First-principles data

an adlayer of SiH on Ir(111), 1.03 nm² cell by rev-vdW-DF2 → WF at 1.0 per nm² 5.43 eV, layer-averaged Bader charge of the adsorbates at a surface density of 1.0 nm⁻² 1.18 e, WF at 3.9 per nm² 4.67 eV, layer-averaged Bader charge of the adsorbates at a surface density of 3.9 nm⁻² 1.16 e, WF at 5.8 per nm² 4.34 eV, layer-averaged Bader charge of the adsorbates at a surface density of 5.8 nm⁻² 1.14 e
RuO(C6H6)(ads) → RuO(ads) + C6H6(ads) on Ru(10-15) by harmonic transition-state theory on RPBE//rev-vdW-DF2 (remark: a bond is so stretched that an adsorbate may be little more than its pieces) → decadic logarithm of the forward rate coefficient in s⁻¹ at 200 °C 9.5, decadic logarithm of the forward rate coefficient in s⁻¹ at 300 °C 10.1, decadic logarithm of the forward rate coefficient in s⁻¹ at 400 °C 10.6
α-Al2O3 (space group R-3c), F on O's site next to a vacancy of O, in its lowest form at each charge by HSE06 (remark: not checked against measurements) → E_f(strained) − E_f(unstrained) for q = -1 at EF = E_VBM, hydrostatic ΔV/V0 = -1.5% 206 meV, E_f(strained) − E_f(unstrained) for q = -1 at EF = E_VBM, hydrostatic ΔV/V0 = +1.5% -217 meV, strain-induced shift in formation energy under -2% in-plane biaxial strain on (001), q = -1, EF = E_VBM -2 meV, strain-induced shift in formation energy under +2% in-plane biaxial strain on (001), q = -1, EF = E_VBM -455 meV, ΔE_form (-1% strain, uniaxial stress ∥ [100], q = -1, EF at VBM, most stable orientation) -41 meV, ΔE_form (+1% strain, uniaxial stress ∥ [100], q = -1, EF at VBM, most stable orientation) -126 meV
*CH2C(CH)OH → *CH2C(CH)O + *H over Ni(111) by harmonic transition-state theory on RPBE//rev-vdW-DF2 → decadic logarithm of the forward rate coefficient in s⁻¹ at 200 °C 3.2, decadic logarithm of the forward rate coefficient in s⁻¹ at 300 °C 5.0, decadic logarithm of the forward rate coefficient in s⁻¹ at 400 °C 6.2, log10 of the reverse reaction rate per site in s⁻¹ at unit coverages and 300 °C 7.0
Si(100)-(2×1), with one F on each dimer atom, etch step (*Si)SiF3 + HCl(g) → *SiH + SiClF3(g) (HCl breaking the last Si-Si back bond; once the site has reacted with 2 F2), 1.18 nm² cell by transition-state theory on RPBE//r2SCAN+rVV10 (remark: r2SCAN+rVV10 missed its lab check on barriers) → decadic logarithm of the barrier-crossing frequency per vacant site in s⁻¹ from the gas at 1 Torr and 25 °C -33.1, decadic logarithm of the barrier-crossing frequency per vacant site in s⁻¹ from the gas at 1 Torr and 250 °C -17.7, decadic logarithm of the barrier-crossing frequency per vacant site in s⁻¹ from the gas at 1 Torr and 600 °C -9.4
hexagonal ZnO (P63mc) in which Ge substitutes for 2.08% of the Zn (dopant concentration 8.8×10²⁰ cm⁻³), regularly spaced neutral dopants, constrained to the pristine r2SCAN cell, no SO coupling by r2SCAN (remark: not checked against measurements; the Fermi level is uncertain) → Fermi energy measured from the bottom of the conduction band 1.472 eV
GaAs (space group F-43m, no. 216), under uniaxial compression along [111], all other stress components relaxed by r2SCAN (remark: past the first instability in r2SCAN) → E_strain at 20% compressive strain 424.8 meV per atom, E_strain at 22% compressive strain 504.4 meV per atom, E_strain at 24% compressive strain 580.0 meV per atom
gaseous BCl3(AsH3), name: (arsine)trichloroboron by binary-encounter-Bethe (BEB) theory on Hartree-Fock orbitals with an ωB97M-V threshold (remark: not checked against measurements) → peak value of the total electron ionisation cross-section Q_ion 15.8 Å², incident electron energy at maximum ionization cross section 68 eV